Computed values

Calculations on MnP-type FeAs [Pnma] with PBE yield a longest As–neighbour distance in the first coordination sphere of 2.495 angstrom.

With revPBE, we obtain for a two-dimensional (2D) nanosheet of BiSbI6 (uniaxial strain of +2% parallel to the shortest primitive vector) a valence band maximum below the vacuum level of 6.4 eV.

With GLLB-SC, we obtain for ordered Cd0.5Mg0.5Te [P3m1] (+0.8% (0001) biaxial strain) a mh* (harmonic average over directions) of 0.338 mₑ.

With PBEsol, we obtain for a two-dimensional (2D) nanosheet of VSe2 a WF of 5.1 eV.

Calculations on MgCuZn4O6 [P3m1] (at a pressure of 8 GPa) with PBE yield an atomic volume of 12 Å3/atom.

With PET-MAD-S 1.6 (machine-learned potential), we obtain for Sn2GeC [P3m1] a compression modulus of 72 GPa.

With MACE-MPA-0 (machine-learned potential), we obtain for t-HfO2 an elastic stiffness constant C11 of 351.7 GPa, an elastic stiffness constant C12 of 242.3 GPa, an elastic stiffness constant C13 of 42.92 GPa, an elastic stiffness constant C33 of 264.2 GPa and an elastic stiffness constant C44 of -9.80 GPa.

With PET-OMat-S (machine-learned potential), we obtain for CaSi2 [P4332] a longitudinal wave velocity of the polycrystalline aggregate of 5.909 km s⁻¹, an isotropic aggregate VS of 2.462 km s⁻¹ and a Debye temperature derived from elastic moduli of 297.6 K.